First-principles data

When the reaction Pd* + 2 Cl* + 2 C2H6(g) → Pd vacancy + Pd(C2H5)2(g) + 2 HCl(g) at a top Pd atom (originally bonded to 4 Cl) on α-PdCl₂, (110) surface (1.55 nm² cell) is calculated with HSE06-D3(BJ)//r2SCAN+rVV10 (remark: r2SCAN+rVV10 missed its lab check on which materials etch), the overall reaction energy per atom removed is 6.88 eV. We ran r²SCAN on a defect pair of C at an interstitial site and a missing Al atom in zirconium trialuminide (Al₃Zr) (I4/mmm) (vacancy on the 4c Al site, D023 structure) (remark: not checked against measurements) and found that its formation energy relative to the most stable C site in the extreme Al-rich limit, where a native defect has zero formation energy is 1.77 eV, its formation energy relative to the most stable C site in the extreme Zr-rich limit, where a native defect has zero formation energy is 0.73 eV and its ΔEf relative to the most stable C site (midpoint chemical potentials) is 1.20 eV. We ran r2SCAN molecular dynamics on the recoil ejection of I from the surface of (111)-oriented Si slab terminated with one H per top atom and then given 2.6 I-for-H substitutions per nm² (kick along the outward normal to the I atom, which has 1 I-Si bond to the surface and is outermost, 1.15 nm² cell at 0 K, one trajectory after a recoil of 4.287 eV) and found that its force on I at 20.59 fs (positive back toward the surface) is 1.98 eV/Å, its force on I at 44.79 fs (positive back toward the surface) is 2.02 eV/Å, its force on I at 73.39 fs (positive back toward the surface) is 1.78 eV/Å, its force on I at 108.59 fs (positive back toward the surface) is 1.23 eV/Å and its force on I at 159.19 fs (positive back toward the surface) is 0.32 eV/Å. When the gas-phase abstraction Ru(acac)3 + OH → Ru(CH3C(O)CHC(CH2)O)(acac)2 + H2O (acac: acetylacetonate) is calculated with transition-state theory with Eckart tunneling on PBE0-D3(BJ)//ωB97X-D3(BJ) (remark: not checked against measurements; overstated, as the saddle lies below the reactants), the log10 rate constant (cm3 molecule-1 s-1, 100 °C, high-P limit) is -10.6, the log10 rate constant (cm3 molecule-1 s-1, 200 °C, high-P limit) is -11.2, the log10 rate constant (cm3 molecule-1 s-1, 300 °C, high-P limit) is -11.6 and the log10 rate constant (cm3 molecule-1 s-1, 400 °C, high-P limit) is -11.8. We ran LDA on r2SCAN+rVV10 geometries on a free-standing (001) slab of polar orthorhombic (Pca21) ZrO₂ with 6 cation layers (polar axis c, 1×2 cell, with 2 × (OH⁻ added on the positive face and H⁺ added on the negative face), doped with 2 In for Zr and 1 O vacancy per 53 Å² cell, dopants in the middle layers) (remark: not checked against measurements; includes a rearrangement of a face; sensitive to the arrangement of H; its sign can depend on which middle layer the dopants took) and found that its dopant-induced shift in the vacuum-level step ΔE_vac (P+ surface minus P− surface) is -1.29 eV. When a Bi dopant on a Te site in rhombohedral antimony telluride (on the 6c site with 3 Sb neighbours at a mean 3.00 Å) is calculated with HSE06 (remark: this method missed its lab check), the q_max (stable charge states) is 0.00 e and the minimum stable charge q_min is -1 e. We ran HSE06 on a Rh dopant on a Ga site in beta-gallium oxide (C2/m) (charge +1, spin 1/2, on the Ga site with 6 O at a mean 2.00 Å, about Cs symmetry, nucleus: O with 2 Ga at 1.88 Å and 1 Rh at 1.93 Å, 1.93 Å from the atom with the most spin) and found that its local p-channel spin population (PAW-sphere projection) is 0.129 electrons. We ran r²SCAN on N on O's site next to a vacancy of O in monoclinic HfO2 (P21/c) (on the O site with 4 Hf neighbours at a mean 2.20 Å and the O site with 3 Hf neighbours at a mean 2.08 Å, net spin 1 μB at charge 0 and 0 μB at charge -1, in a metastable form at charge -1) and found that its total mass-weighted distortion ΔQ (0/-1) is 3.19 amu^½ Å and its maximum displacement of any atom between the q = 0 and q = -1 geometries is 0.15 angstrom. We ran r2SCAN+rVV10//rev-vdW-DF2 on Ru(dmbd)(CO)3 adsorbed on Al/Ru-terminated RuAl(110) (dmbd: 2,3-dimethylbutadiene) (remark: the same calculation in rev-vdW-DF2 missed its lab check on binding energies; some starts fell apart, so it may be short-lived; the slab's lower magnetic state isn't used) and found that its adsorption free energy in the harmonic approximation at 200 °C and 10 Pa is -2.04 eV, its adsorption free energy in the harmonic approximation at 300 °C and 10 Pa is -1.70 eV and its adsorption free energy in the harmonic approximation at 400 °C and 10 Pa is -1.37 eV. We ran r²SCAN on an O atom (neighbours Ga at 1.84 Å (which has 5 O), Ga at 1.90 Å (5 O), In at 2.12 Å (6 O)) in amorphous indium gallium oxide with an atomic In:Ga ratio of 1:2 (defect-free, quenched sample 4) (remark: not checked against measurements; a learned potential made the glass) and found that its O 1s binding energy shift without final-state effects, relative to the O average in the defect-free film is -0.38 eV. When the elementary step Ni(CH₂CHCH₂)₂* → Ni(CH₂CHCH₂)(CH₂CHCH)* + H* on NiAl(110) (Al/Ni termination, Ni precoverage 22.4 nm⁻²) (0.94 nm² cell) is calculated with rev-vdW-DF2 (remark: this method missed its lab check on clean surfaces' barriers; the surface itself rearranges; it binds differently on the clean surface), the change in apparent activation energy relative to the clean surface, both measured from the gas phase is -2.14 eV. We ran optB88-vdW//rev-vdW-DF2 on CH₃CH₂OH* → CH₃CH₂O* + H* on Mo(110) precovered with 5.3 I/nm² (1.12 nm² cell) (remark: the same calculation in rev-vdW-DF2 missed its lab check on clean surfaces' barriers; the layer rearranges into a higher form than its reference, and a lower one may exist; any barrier to entering the layer is left out) and found that its apparent activation barrier, referenced to the gas-phase reactant is -0.32 eV. When AbbA/CaaC/AccA/CbbC-stacked 4-layer GaSe (sites lettered from the bottom, anions in capitals) is calculated with optB86b-vdW (remark: not checked against measurements), the calculated band gap is 1.1 eV. When Hf₀.₅Zr₀.₅O₂ + 3.12 at.% Sr + 3.12 at.% W (cation basis), orthorhombic Pbca, antipolar (stress-free, one quasi-random Hf15Zr15SrWO64 cell) is calculated with r²SCAN (remark: not checked against measurements), the E − E_Pca2_1 is -13.2 meV per formula unit. When an S atom (bonded to H and C, and to Al of the surface; accepting an H bond from O, donating an H bond to O) of intact adsorbed EtSH on hydroxylated α-Al₂O₃(11̄02) surface with 4.1 terminal and 4.1 bridging OH groups per nm² (coverage 0.82 per nm²) is calculated with PBEsol ΔSCF on r2SCAN+rVV10 geometries (remark: not checked against measurements; at best metastable, as a reacted form is lower), the S 2p3/2 BE shift from S bonded to H and C in ethyl mercaptan vapor is -1.41 eV. We ran transition-state theory on HSE06-D3(BJ)//r2SCAN+rVV10 with a ωB97M-V cluster correction on the etch step (*Ge)SiHCl2 + HF(g) → *GeH + SiHCl2F(g) (HF breaking the last Si-Ge back bond) on Ge(111):H (1 H per top Ge) (1.25 nm² cell) (remark: r2SCAN+rVV10 missed its lab check on barriers) and found that its base-10 logarithm of the reaction rate in s⁻¹ per unoccupied site, starting from the gaseous reactant at 1 Torr and 25 °C is -21.5, its base-10 logarithm of the reaction rate in s⁻¹ per unoccupied site, starting from the gaseous reactant at 1 Torr and 250 °C is -11.1, its base-10 logarithm of the reaction rate in s⁻¹ per unoccupied site, starting from the gaseous reactant at 1 Torr and 600 °C is -5.5, its common logarithm of the rate coefficient in s⁻¹ for crossing the barrier from the adsorbed state at 25 °C is -15.1 and its common logarithm of the rate coefficient in s⁻¹ for crossing the barrier from the adsorbed state at 250 °C is -3.7.